Computed values

We ran HSE06 hybrid DFT on V_N near the interface of coherently strained Al0.5Ga0.5N on GaN(0001) (1.5 Å from interface 2 toward the Al0.5Ga0.5N interior, N-face ((000-1)) GaN abutting Al0.5Ga0.5N, neighbour shell 2 Al + 2 Ga) (remark: one site in one model; this method missed its lab check) and found that its defect transition level above the valence band of GaN for charge 0 → +1, without lattice relaxation after the transition is 2.40 eV, its ionic relaxation energy in charge state +1 after a vertical transition from charge state 0 is 0.79 eV and its configuration-coordinate difference ΔQ between the +1 and 0 charge states is 2.7 amu^½ Å.
When an O atom (bonded to 1 Ga and 2 Zn; to 1 Ga and 3 Zn without the defect; 3.16 Å from the defect) at an O vacancy holding one H (charge -1; as H on metal; the missing O was bonded to 2 Ga and 1 Zn; nearest metals Ga at 1.6 Å, Zn at 2.0 Å, Ga at 2.9 Å, Zn at 3.0 Å and Zn at 3.3 Å) in a-GaZnO (Ga:Zn = 1:5) is calculated with LAK on r²SCAN geometries (remark: such values missed their lab check; a learned potential made the glass; metals trap two of the electrons, and in HSE06 such forms are almost never as stable as charge +1), the ¹⁷O quadrupolar coupling constant C_Q is -2.88 MHz.
When a complex of an Y substitutional on Zr and a C substitutional on O in monoclinic ZrO2 (P21/c) (charge 0, spin 1/2, on the O site with 3 Zr at a mean 2.09 Å, about C1 symmetry, nucleus: O with 3 Zr at 2.07 to 2.10 Å, 2.77 Å from the atom with the most spin) is calculated with HSE06 hybrid DFT, the local p-channel spin population (PAW-sphere projection) is 0.020 electrons.
When an O atom (bonded to 2 In and 1 Ga; 2.58 Å from the defect) at interstitial H (charge +1; as a hydroxyl; nearest metals Ga at 2.4 Å, Ga at 2.5 Å, In at 2.6 Å, Ga at 2.7 Å and In at 3.0 Å) in a-InGaZnO (In:Ga:Zn = 1:2:1) is calculated with LAK on r²SCAN geometries (remark: such values missed their lab check; a learned potential made the glass), the ¹⁷O quadrupolar coupling constant C_Q is 3.80 MHz.
We ran r²SCAN on HSE06 geometries on N on O's site next to Si on Al's site in α-Al2O3 (R-3c) (charge -1, spin 1/2, about C1 symmetry, nucleus: O with 3 Al at 1.77 to 1.89 Å, 2.49 Å from the atom with the most spin) (remark: this charge is never the stable one) and found that its electric quadrupole interaction constant eQV_zz/h of O-17 is 2.88 MHz and its N↑ − N↓ in the atom's Voronoi cell is 0.098 electrons.
When vacancy-assisted Y migration in NbAl3 (I4/mmm) (occupying the Al lattice site, associated with a missing Al atom) is calculated with r2SCAN meta-GGA (remark: not checked against measurements), the binding energy of the solute–vacancy pair (positive values mean binding) is 0.36 eV.
When CHC/ScSi(010) (Sc/Si-terminated, axis convention c < a < b) is calculated with rev-vdW-DF2 (remark: this method missed its lab check), the ΔE_f [CH4(g)/H2(g) reference] is 2.98 eV.
When a free-standing (10-11) slab, 0.67 nm thick, of Ti (P63/mmc) (6 atomic layers, both surfaces Ti-terminated and cleaved 0.37 Å above the next layer, T = 300 K, transport along [11-2-3]) is calculated with RPBE on rescaled r²SCAN geometries (remark: not checked against measurements; functionals differ widely on its moments), the ballistic conductance per unit width G/W is 2.78 G₀/nm, the specific ballistic conductance G_b/A is 0.319 ×10¹⁵ S/m², the specific ballistic conductance (G/A) divided by its bulk value is 0.476, the conductivity relative to bulk at the same constant relaxation time is 0.152 and the fraction of the ballistic conductance carried by the more conductive spin channel is 50 %.
When a Ga atom (bonded to 4 O; 3.46 Å from the defect) at an O vacancy (charge 0; the missing O was bonded to 2 Ga and 2 Zn; nearest metals Ga at 1.5 Å, Zn at 1.5 Å, Ga at 1.9 Å, Zn at 2.9 Å and Ga at 3.5 Å) in amorphous Ga-Zn oxide (Ga:Zn = 1:2) is calculated with r2SCAN meta-GGA (remark: such values missed their lab check; a learned potential made the glass), the quadrupole interaction constant C_Q of the ⁷¹Ga nucleus is 13.5 MHz and the EFG asymmetry parameter η is 0.68.
We ran rev-vdW-DF2 on an ordered monolayer of the carboxylic acid C12H25NO2 (R-COOH → RCOO* + H*, R = 11-aminoundecyl, H* on a surface anion) on clean (111) facet of Cu2O (grafting density 3.23 molecules/nm², 1 per simulation cell) (remark: not checked against measurements; a non-stoichiometric surface may be more stable; protons moved, so the layer isn't quite the equation's product; includes a rearrangement of the surface) and found that its average reaction energy per adsorbate (uncoated surface and gas as reference, negative = favourable) is -2.42 eV and its energy change per unit area on reaction of the gas with the uncoated surface (negative if energy is released) is -7.8 eV/nm².
When the reaction chd* → cyclo[CH2CHCHCHCHCH]* + H* on Ru(0001) precovered with 1.3 dmbd per nm² (1.59 nm² cell, chd: 1,3-cyclohexadiene, dmbd: 2,3-dimethylbutadiene) is calculated with optB88-vdW//rev-vdW-DF2 (remark: the same calculation in rev-vdW-DF2 missed its lab check on clean surfaces' barriers; any barrier to entering the layer is left out), the apparent activation energy relative to the gas-phase reactant is -1.91 eV.
We ran ωB97M-V/SMD//B3LYP-D4 on the third intermediate in the aqueous cleavage of the Si-O bond of Si(NH2)2(OH)-OSiH3 (a cluster model of silicon oxynitride) by HO2⁻ (keeping its O-O bond) (3 further explicit waters, etchant at 1 mol/L, associative path; at this point: adduct) and found that its Si-O Wiberg bond order (bond to the leaving group) is 0.54, its central Si atomic charge (IAO) is 1.75 e and its intrinsic atomic orbital (IAO) charge of the departing oxygen is -1.04 e.
When a C atom (bonded to 2 H, O and C; one of 4 alike) of intact adsorbed Si(OEt)4 on TiSi2(001) (Strukturbericht C54, clean surface) (adsorbate coverage of 0.64 per nm²) is calculated with r²SCAN on r²SCAN+rVV10 geometries (remark: the thin slab distorts; the surface is metastable, as it has a lower form), the Bader charge on C in the ground state is 0.53 e, the QTAIM charge of C in the presence of the core hole, including the hole's charge is -0.59 e, the Bader electron gain ΔN of the adsorbate in response to core ionization (overestimates the transferred charge) is 0.48 and the full span of initial-state C 1s XPS shifts within the set of like atoms (highest − lowest) is 0.36 eV.
We ran optB88-vdW//rev-vdW-DF2 on the reaction Al(iPr-amd)(CH3)2* → Al(iPr-amd)(CH3)* + CH3* on Al/Cu-terminated η2-CuAl(001) (axes b < c < a) (iPr-amd: N,N'-diisopropylacetamidinate) (remark: the same calculation in rev-vdW-DF2 missed its lab check) and found that its activation energy from the adsorbed reactant is 0.22 eV and its apparent activation energy relative to the gas-phase reactant is -1.28 eV.
We ran DD-RSH-CAM on an Ag interstitial defect in α-As2Se3 (remark: a lower state may be missing; this method missed its lab check) and found that its q_max (stable charge states) is 1 e and its minimum stable charge state is -1 e.
When a zero-bias junction of FE ZrO2(001) (Pca2_1) with B-terminated ZrB2(0001) on both sides (single-domain film of 8 cation layers, sharp interfaces, ZrB2 (AlB2 structure) strained to the film lattice, P relative to cubic fluorite) is calculated with LDA on r²SCAN+rVV10 geometries (remark: the same calculation in r2SCAN+rVV10 missed its lab check; includes any change in the interface's bonding), the n-type Schottky barrier for P away from the electrode relative to P toward it is -0.46 eV.
We ran r2SCAN meta-GGA on a complex of a N substitutional on Se and a Li substitutional on Zn in ZnSe (charge -1, C3v symmetry, local vibrational mode: the 2nd highest of 3, shared by the defect's N and Li, 2-fold degenerate) (remark: the cell may be too small) and found that its harmonic vibrational wavenumber is 329 cm-1, its vibrational wavenumber in the harmonic approximation using a cell with 64 sites and a single k point is 338 cm-1, its harmonic LVM frequency (defect nitrogen as ¹⁵N instead of ¹⁴N) is 325 cm-1 and its harmonic vibrational wavenumber after ⁷Li → ⁶Li substitution of the defect Li atom is 342 cm-1.
We ran B3LYP-D4/C-PCM with 12 explicit outer waters on aqueous [Hg(C5H7O2)(H2O)3]⁺ (roughly seesaw, singlet, ligand bound by 1 C; ligand, in any protonation state: acetylacetonate) and found that its mean Hg–C_ligand bond distance is 2.156 Å, its mean Hg–O(H2O) bond length is 2.465 Å, its number of hydrogen bonds donated to outer-sphere water molecules is 6 and its number of H-bonds accepted from outer-shell waters is 6.
We ran r²SCAN with HSE06 band edges on a Mn substitutional on Mg in ordered Mg0.5Zn0.5O (Pmc21) (chemically ordered alloy, growth conditions giving the lowest formation energy, Δμ(Mn) = -0.68 eV, Δμ(Mg) = -2.66 eV with respect to elemental Mn and Mg) (remark: the host itself is unstable; the chemical potentials are unsure; not checked against measurements) and found that its energy of formation for net charge +2 with the electron chemical potential at the VBM is -3.11 eV, its energy of formation for net charge +1 with the electron chemical potential at the VBM is -2.09 eV, its energy of formation for net charge 0 with the electron chemical potential at the VBM is -0.13 eV and its defect formation enthalpy with the Fermi energy at midgap is -0.16 eV.
We ran r2SCAN meta-GGA on a Zn interstitial defect in TaN (P-62m) (remark: not checked against measurements; may not be converged with the cell's size; it pushes an atom of N off its site) and found that its dissolution energy of Zn, referenced to bulk Zn is 7.89 eV.
We ran rev-vdW-DF2//r²SCAN+rVV10 on CoCp(CO)2 adsorbed on Si(111), with one CH3 on each top Si atom (adsorbed without dissociation, 0.87/nm²) (remark: not checked against measurements) and found that its adsorption energy, defined as E(adsorbate/surface) − E(surface) − E(free adsorbate) is -0.37 eV.
We ran ωB97X-D3(BJ) on the gas-phase protolysis Ti(N(CH3)2)3Cp + HI → Ti(N(CH3)2)2CpI + HN(CH3)2 and found that its length of the reacting Ti–N bond in the first reactant is 1.91 Å, its MBO of the reacting Ti–N bond in reactant 1 is 1.00, its Hirshfeld stockholder charge of the first reactant's titanium atom is 0.44 e, its d(H–I) of the reacting bond in the second reactant is 1.61 Å and its MBO of the reacting H–I bond in reactant 2 is 0.99.
We ran transition-state theory on RPBE with PBEsol's prefactor on Ti_1 on Rh(110) (remark: the same calculation in r2SCAN+rVV10 missed its lab check on barriers; the adatom is metastable, as it's lower once it enters or rearranges the surface; only a scale, as the barrier is under 3 kT) and found that its jump rate per path along the easiest diffusion direction at 25 °C is 1.1e+11 s⁻¹, its jump rate per path along the easiest diffusion direction at 100 °C is 1.9e+11 s⁻¹, its jump rate per path along the easiest diffusion direction at 250 °C is 3.5e+11 s⁻¹ and its jump rate per path along the easiest diffusion direction at 400 °C is 4.8e+11 s⁻¹.
We ran r²SCAN-D4//ωB97X-D3(BJ) on the gas-phase dissociative electron attachment e⁻ + HfH(NMe2)2 → Hf(NMe2)2 + H⁻ (remark: not checked against measurements) and found that its thermochemical threshold at 0 K is 2.65 eV.